First-principles data

[HSE06] alpha-Si₃N₄, Re-for-Si substitution (Re_Si), Wyckoff position 6c, 4-fold coordinated by N, mean distance 1.74 Å, elemental reservoirs (remark: an unsure finite-size correction; a hybrid suits this metal reservoir poorly; not checked against measurements): defect formation energy at the valence band maximum (q = -5) = 31.65 eV
[r2SCAN+rVV10] low-cristobalite SiO₂ (101) facet terminated by single silanols at 4.9/nm², C atom (in C4H10Ga; bonded to 3 H and C; one of 2 alike) of the adsorbed product of the step O-H* + GaEt3 → O-GaEt2* + C2H6, at a coverage of 0.61/nm² (remark: the product may have lower forms): bond distance R(C–H) = 1.09 angstrom, d(C–C) = 1.53 angstrom, height above the topmost non-hydrogen atom of the adsorbate-free surface = 1.5 angstrom
[PBEsol] wurtzite Al₀.₇₅Sc₀.₂₅N in which Hf replaces 2.08% of the cations and C replaces 2.08% of the anions, unstressed, disorder represented by a single Al₃₅Sc₁₂HfCN₄₇ quasirandom cell (remark: the same calculation in HSE06 missed its lab check): computed E_gap (counting any defect levels) = 2.73 eV
[ωB97M-V//ωB97X-D3(BJ)] dipolar dissociation (DD) channel e⁻ + AlH₂F → H⁻ + [AlHF]⁺ + e⁻ (gas phase) (remark: not checked against measurements): thermodynamic threshold (T = 0 K) = 10.50 eV
[HSE06 on r2SCAN geometries] InGaZnO₄ (amorphous, low density, 5.53 g/cm³), O atom (bonded to 2 Ga and 1 Zn; 2.91 Å from the defect) at an O vacancy (charge 0; the missing O was bonded to 1 In, 1 Ga and 1 Zn; nearest metals Zn at 1.4 Å, Ga at 1.7 Å, In at 1.9 Å, Zn at 2.8 Å and Zn at 3.4 Å) (remark: such values missed their lab check; a learned potential made the glass): ¹⁷O C_Q = 5.84 MHz
[r2SCAN+rVV10//rev-vdW-DF2] formation of MoN(CO)₂* and H* from Mo(NH)(CO)₂* on the Mo/N-terminated β-Mo₂N(001) slab (remark: the same calculation in rev-vdW-DF2 missed its lab check): E_a from the adsorbed reactant = 1.00 eV
[r2SCAN] amorphous In-Ga oxide (In:Ga = 1:2), In atom (bonded to 5 O; 2.63 Å from the defect) at interstitial H (charge -1; as a hydroxyl; nearest metals In at 2.6 Å, In at 2.7 Å, Ga at 2.9 Å, Ga at 3.0 Å and Ga at 3.2 Å) (remark: such values missed their lab check, which had only other elements; a learned potential made the glass; metals trap two of the electrons, and in HSE06 such forms are almost never as stable as charge +1; includes a lasting rearrangement of the glass; the sign means little, as η is near 1): ¹¹⁵In C_Q = 311 MHz, η (EFG) = 0.91
[scalar-relativistic Hartree-Fock] neutral Sc atom interacting with a neutral Sn atom in vacuum, ΔE = E_pair − ΣE_atom, lowest electronic state identified (remark: not checked against measurements): interaction energy at a separation of 1.2 Å = 78.96 eV, interaction energy at a separation of 1.3 Å = 54.88 eV, interaction energy at a separation of 1.4 Å = 38.14 eV, interaction energy at a separation of 1.5 Å = 26.38 eV, interaction energy at a separation of 1.6 Å = 18.42 eV, interaction energy at a separation of 1.8 Å = 9.259 eV